DFT results

formula & symmetry & case & theory & remark & result \\
\hline
4H-silicon carbide & - & Fe substituting for Si (FeSi), 4H polytype, charge state -2, S = 2, hexagonal Si site, approximately Cs symmetry & DD-PBE0 on HSE06 geometries & sensitive to the k-mesh & sum of C atomic spin populations 0.39 electrons; sum of Fe atomic spin populations 3.36 electrons; sum of Si atomic spin populations 0.25 electrons \\
elemental silver (Ag) & Fm$\bar{3}$m & Cd substituting for Ag at the unstable stacking fault for 1/6[11$\bar{2}$] slip on (111) & r2SCAN & - & net atomic charge of Cd from Bader analysis, site nearest the fault plane 0.33 e; nearest-neighbor distance of Cd on the site nearest the fault plane 2.855 Å; Bader charge on Cd in the bulk-like region far from the fault 0.33 e; shortest interatomic distance to Cd at a site far from the fault 2.916 Å; relaxation volume far from the fault 2.6 Å³ \\
hydroxylated m-HfO$_2$(001) (7.6 bridging OH/nm²) after adsorption of 7.6 HCl/nm² & - & removal of one surface atom as HfCl4(g), periodic surface cell, 1.05 nm² in area & RPBE//r2SCAN+rVV10 & not checked against measurements; an upper bound & ΔE$_{removal}$ at the most favorable site found, with any ligands drawn from the surface 0.54 eV \\
ScAl7N8 & Cm & In on Al's site, an ordered alloy, on the 2a site with 4 N neighbours at a mean 1.91 Å, in the growth that favours it most, with chemical potentials relative to the elements of 0 eV for In and -2.23 eV for Al & r2SCAN with HSE06 band edges & the host itself is unstable; the chemical potentials are unsure; not checked against measurements & defect formation energy at the valence band maximum (q = 0) 1.10 eV; defect formation energy at the valence band maximum (q = -1) 6.25 eV; defect formation energy at the valence band maximum (q = -2) 11.51 eV; defect formation energy at the valence band maximum (q = -3) 17.16 eV; energy of defect formation with the Fermi level at the gap centre 1.10 eV \\
gas-phase reaction SiH3CH2CHCH2 → CH3CHCH2 + SiH2 & - & - & CCSD(T)//PBE0-D3(BJ) & the same calculation in ωB97M-V missed its lab check on main-group barriers & one-step enthalpy of activation, 298 K 280.6 kJ mol⁻¹ \\
amorphous mixed oxide of indium, gallium and zinc in the atomic proportions 1:3:2 & - & O atom (bonded to 2 Ga and 1 Zn; 3.78 Å from the defect) at an O vacancy holding one H (charge +1; as H on metal; the missing O was bonded to 3 Ga; nearest metals Ga at 1.7 Å, Ga at 1.9 Å, Ga at 2.0 Å, Zn at 3.5 Å and Zn at 3.5 Å) & LAK on r2SCAN geometries & such values missed their lab check; a learned potential made the glass & ¹⁷O quadrupole coupling C_Q (eQV_zz/h) 5.07 MHz \\
rutile SnO2 & P42/mnm & Au on Sn's site, charge +1, atom: O with 1 Au at 2.02 Å and 2 Sn at 2.09 to 2.11 Å, 2.0 Å from the defect & r2SCAN & - & net Bader charge on O in the ground state -1.05 e; Δq$_{Bader}$(O) relative to the pristine bulk 0.24 e \\
gas-phase reaction VCl3(NHMe) → VCl3 + NHMe & - & - & PBE0-D3(BJ) & - & d$_{reactant}$(V-N), leaving ligand 1.781 Å; total WMBO to the leaving ligand 1.27; relaxed force constant of the bond that breaks 415 N/m; Q$_{Bader}$(L), L = leaving ligand, reactant geometry -0.25 e; electronic dissociation energy to frozen fragments 304 kJ mol⁻¹ \\
Si$_{40}$O$_{40}$N$_{18}$C$_{10}$H$_{14}$ model of amorphous SiOCN with 11 at.% hydrogen & - & reaction Si-N + HCl → Si-Cl + H-N of one molecule with one Si-N bond, a 1.74 Å bond chosen as representative, with 3 O and 1 N on the attacked Si and 1 H and 2 Si on the leaving N, whose other bonds make 107° and 139° with it & r2SCAN+rVV10 & this method missed its lab check on reaction energies; the glass is a bond-switching model; the attacked bond doesn't fully break & change in Gibbs free energy on reaction at 1 bar per gaseous species and 25 °C 1.37 eV; change in Gibbs free energy on reaction at 1 bar per gaseous species and 400 °C 1.96 eV; change in Gibbs free energy on reaction at 1 bar per gaseous species and 900 °C 2.73 eV \\
CHCCHCHCCH adsorbed on the W (110) facet & - & - & optB88-vdW//rev-vdW-DF2 & the same calculation in rev-vdW-DF2 missed its lab check on binding energies & ΔG of adsorption at 200 °C and a pressure of 10 Pa, harmonic adsorbate model -6.64 eV; ΔG of adsorption at 300 °C and a pressure of 10 Pa, harmonic adsorbate model -6.30 eV; ΔG of adsorption at 400 °C and a pressure of 10 Pa, harmonic adsorbate model -5.96 eV \\
the reaction AlCl3* → AlCl2* + Cl* on Al-terminated Al3Ta(110) & - & - & r2SCAN+rVV10//rev-vdW-DF2 & the same calculation in rev-vdW-DF2 missed its lab check & transition-state energy relative to the adsorbed reactant 0.63 eV; transition-state energy referenced to the vapour-phase reactant -1.81 eV \\
the fifth intermediate in the aqueous cleavage of the Ge-O bond of GeCl3-OGeH3 (a cluster model of GeO2) by H2O2 (keeping its O-O bond) & - & 3 further explicit waters, etchant at 1 mol/L, associative path; at this point: adduct & B3LYP-D4/C-PCM & - & Ge–O(leaving group) distance 2.032 Å \\
NH$_2$/H-terminated AlN(10$\bar{1}$0) (one NH$_2$ on each surface Al, one H on each surface N) & - & band of the Al-N stretch of NH2 bonded to Al and Hf (one mode per cell) at the reacting site after the step N-H* + Hf(NEtMe)4 → N-Hf(NEtMe)3* + HNEtMe, computational cell 0.9 nm² in area & PBEsol & not checked against measurements; the product may have lower forms; rough, from few k-points & I$_{IR}$ per cell (in-plane, x + y) 0.6 km/mol \\
C2/m β-Ga$_2$O$_3$ with 2.5% Si substitution on the Ga sublattice (9.5×10²⁰ dopants/cm³) & - & periodically repeated neutral dopants, site with 4 O neighbors, r2SCAN lattice constants of the pristine host, no SOC & r2SCAN & the same calculation in HSE06 missed its lab check & calculated E$_g$(charged) − E$_g$(neutral) for the undoped host with as many extra electrons in jellium -0.012 eV; optical bandgap increase of the undoped host with as many excess electrons in a homogeneous neutralizing background 1.039 eV; optical mass of the pristine host at the same free-electron density with compensating jellium 0.425 m₀; unscreened ħω_p (undoped host, same electron count, jellium background) 1.76 eV \\
perovskite-phase SrTiO$_3$ & - & (111) film clamped to the lattice of SrIrO3, space group Cc, pseudocubic axes a ≤ b ≤ c, single domain at 0 K and fixed strain & r2SCAN+rVV10 with PBEsol's Born charges and ε∞ & this method missed its lab check; functionals disagree on how polar it is; seems to include a switch that may be irreversible; the cell is polar, so this may be a frozen ferroelectric's response; r2SCAN+rVV10 missed a lab check of how strain shifts anatase's soft mode; omits the quantum motion that keeps real SrTiO3 non-polar & induced polarization along the film normal at E = 1 MV/cm (softer bias polarity) 35.11 μC/cm²; ESD (1 MV/cm, field normal to film, softer sense) 6.85 J/cm³ \\
wurtzite ZnO with Mg on 66.7% of the cation sites & - & (0001) film at -1% biaxial strain, one quasi-random Mg32Zn16O48 cell, single domain & r2SCAN+rVV10 & not checked against measurements & elastic constant C$_{11}$ 210 GPa; elastic constant C$_{12}$ 119 GPa; elastic constant C$_{13}$ 104 GPa; elastic constant C$_{33}$ 191 GPa; elastic constant C$_{44}$ 47 GPa \\
single gas-phase pair of neutral Cu and Mo atoms & - & lowest state found, referenced to the free atoms & scalar-relativistic Hartree-Fock & not checked against measurements & potential energy of interaction with the atoms 0.7 Å apart 559.8 eV; potential energy of interaction with the atoms 0.8 Å apart 321.2 eV; potential energy of interaction with the atoms 0.9 Å apart 194.0 eV; potential energy of interaction with the atoms 1 Å apart 121.5 eV; potential energy of interaction with the atoms 1.1 Å apart 77.85 eV; potential energy of interaction with the atoms 1.2 Å apart 51.00 eV \\
amorphous SiO$_2$ after drying, with exposed, strained Si and a free OH coverage of 1.4 per nm² & - & SiH3Cl adsorbed, 1.45 nm² of surface per supercell & transition-state theory on optB88-vdW//r2SCAN+rVV10 & not checked against measurements; one patch of a glass that a learned potential made; the slab has a lower form & Arrhenius desorption activation energy of the intact molecule at 250 °C 0.44 eV; log10 of the molecular desorption rate constant in s⁻¹ at 150 °C 10.5; log10 of the molecular desorption rate constant in s⁻¹ at 250 °C 11.5; log10 of the molecular desorption rate constant in s⁻¹ at 350 °C 12.1; log10 of the molecular desorption rate constant in s⁻¹ at 450 °C 12.6 \\
reaction (EtCp)* → cyclo[C(CHCH3)CHCHCHCH]* + H* on Al-terminated RuAl(100) & - & - & harmonic transition-state theory on RPBE//rev-vdW-DF2 & - & log10 k$_f$(200 °C) in s⁻¹ 0.4; log10 k$_f$(300 °C) in s⁻¹ 2.5; log10 k$_f$(400 °C) in s⁻¹ 4.0; log10 of the site-normalized backward rate constant in s⁻¹ at unit coverages, 300 °C 1.0 \\
HF$_2$⁻ attack on a GeCl$_3$-OGeH$_3$ cluster representing GeO$_2$ with Ge–O bond rupture in aqueous medium & - & 3 additional explicit waters, etchant concentration 1 mol/L, associative mechanism, alternative to the lowest-energy path located & LC-ωPBE-D3(BJ)/SMD//B3LYP-D4 & this method missed its lab check; rough, as a constrained structure stands in for a saddle & free energy of activation ΔG$_{act}$ (25 °C, max. rise from reactants or any prior minimum) 40.5 kJ mol⁻¹ \\
NaCl-type MgO with 5 Be substituted for Mg per 16 formula units & - & most favorable arrangement found, cell and ions relaxed, space group P1, pseudo-cubic axes with a ≤ b ≤ c, monodomain fixed-strain response at 0 K & r2SCAN+rVV10 with PBEsol's Born charges and ε∞ & this method missed its lab check; the rock-salt cell is probably only metastable; r2SCAN+rVV10 misses the rise in permittivity seen in real (Be,Mg)O films & lowest principal static dielectric constant 8.36; intermediate principal static dielectric constant 8.65; largest principal component of the total (electronic + ionic) static dielectric tensor 11.4 \\
clean Ru(0001) surface & - & C atom (in C5H7O2; bonded to O and 2 C, and to Ru of the surface) of the adsorbed product of the step Cu(acac)2 → Cu(acac)* + acac*, at a coverage of 0.99/nm² & PBEsol ΔSCF on r2SCAN+rVV10 geometries & not checked against measurements; the product may have lower forms & XPS chemical shift of C 1s vs. C bonded to 4 H in CH$_4$(g) (adsorbate-free surface work function added) 0.38 eV \\
AlMe2Cl adsorbed on fluorinated anatase TiO2(101), with 5.2 terminal F and 5.2 bridging F per nm² & - & coverage 0.86 × 10¹⁴ cm⁻², molecular state & rev-vdW-DF2//r2SCAN+rVV10 & not checked against measurements; counts from the monomer, though the vapour can be largely dimers; a bond of the surface opens & adsorption energy (negative if bound) -0.64 eV \\
wz-AlN with a cation-site Er concentration of 50% & - & stress-free, Al$_{24}$Er$_{24}$N$_{48}$ SQS supercell, one configuration, monodomain & r2SCAN+rVV10 & not checked against measurements & e$_{33}$ 2.64 C/m2; e$_{31}$ -0.73 C/m2; e$_{15}$ -0.24 C/m2; clamped-film piezoelectric coefficient e$_{31}$,f -2.55 C/m2 \\
single Mo vacancy at the bcc-Mo(110) surface & - & non-reconstructed surface & r2SCAN & this method missed its lab check on pure metals' adatoms & migration energy barrier in the [001] direction 1.39 eV; diffusion activation energy E$_A$ ∥ [001] (formation plus migration) 2.90 eV; migration energy E$_m$ for motion across [001] 1.39 eV; activation energy for diffusion perpendicular to [001] (sum of formation and migration energies) 2.90 eV \\
YAg2 & I4/mmm & r2SCAN structure & LAK + Boltzmann transport with a constant mean free path & the same calculation in r2SCAN missed its lab check & low-field ordinary Hall constant at 295 K for a field applied along the a direction (positive if hole-like) -2.44 ×10⁻¹⁰ m³/C; R$_H$ (ordinary, B → 0, B ∥ c, T = 295 K, negative if electron-like) 3.26 ×10⁻¹⁰ m³/C; orientationally averaged weak-field ordinary Hall coefficient at 295 K -0.537 ×10⁻¹⁰ m³/C \\
Sc$_3$RuC$_4$ & Immm & relaxed using the r2SCAN functional, a the shortest axis and c the longest & r2SCAN & the lattice has imaginary phonons at 295 K in one or more functionals & a-axis ρ₀λ figure of merit in the constant-mean-free-path approximation 20.2 ×10⁻¹⁶ Ω m²; ρλ along the b axis at constant λ 13.8 ×10⁻¹⁶ Ω m²; product of bulk resistivity and electron mean free path for current along c, with constant mean free path 67.2 ×10⁻¹⁶ Ω m²; ρλ product (constant mean free path, from the direction-averaged conductivity) 21.9 ×10⁻¹⁶ Ω m² \\
oxidative reaction of the HO$_2$⁻ ion with the Ge–Ge linkage of GeF$_3$–GeH$_3$ (a molecular model of germanium) in aqueous medium & - & reactants plus 3 explicit H2O, etchant conc. 1 M, multistep oxidative route & LC-ωPBE-D3(BJ)/SMD//B3LYP-D4 & this method missed its lab check; in ωB97M-V/SMD it lies below a neighboring minimum, so is no barrier from that side & free energy of the second transition state (formation of the Ge–O bond) relative to the isolated reactants at 25 °C -23.3 kJ mol⁻¹; ΔG(TS4) vs. separated reactants (2 H transfers, 25 °C) 6.1 kJ mol⁻¹ \\
pristine α-Al$_2$O$_3$(0001) & - & C atom (bonded to O and 2 C, and to O of the surface) of intact adsorbed hexafluoroacetylacetone (enol), at a coverage of 0.73/nm² & HSE06 ΔSCF on r2SCAN+rVV10 geometries & not checked against measurements; at best metastable, as a reacted form is lower; a bond of the surface opens & change in carbon 1s binding energy from that of carbon bonded to O and 2 C in gaseous hexafluoroacetylacetone at heavy-atom distances of 1.23, 1.43 and 1.54 Å -0.27 eV \\
elementary step CH$_2$CH* + * → C$_2$H$_2$* + H* on tetragonal MoSi$_2$(112) with Si termination & - & - & optB88-vdW//rev-vdW-DF2 & the same calculation in rev-vdW-DF2 missed its lab check; the surface itself rearranges & transition-state energy relative to the adsorbed reactant 1.56 eV \\
an isolated pair of neutral F atoms & - & lowest electronic state found, classical scattering by the repulsive part of the potential, by centre-of-mass energy & scalar-relativistic r2SCAN & not checked against measurements & transport cross-section σ$_{tr}$ at E = 100 eV 1.42 Å²; transport cross-section σ$_{tr}$ at E = 300 eV 0.803 Å²; transport cross-section σ$_{tr}$ at E = 1000 eV 0.354 Å²; transport cross-section σ$_{tr}$ at E = 3000 eV 0.128 Å² \\
diamond cubic Si & Fd-3m & Mo migration by the interstitial mechanism, path: the lowest for long-range travel, charge 0 & HSE06 & a change of spin could lower the barrier; the same calculation in r2SCAN missed its lab check & migration volume ΔV$_m$ = ∂E$_m$/∂P 15.0 Å³; dE_m/dε for in-plane biaxial strain, (001) plane (ε > 0 in tension, min. over orientations) -128 meV/%; dE_m/dε for in-plane biaxial strain, (001) plane (ε > 0 in tension, max. over orientations) -90 meV/%; min. dE_m/dε over orientations (uniaxial stress ∥ [110], tensile ε > 0) -71 meV/%; largest (most positive) strain coefficient of the migration energy among orientations, under uniaxial tension along [110] -15 meV/% \\